Q: What does DFT (PBEsol) give for the (110) Sc$_{3}$In$_{2}$Te$_{6}$ surface [C2/m, #12] (slab thickness = 11.9 Å)?
A: The electron affinity is 4.67 eV.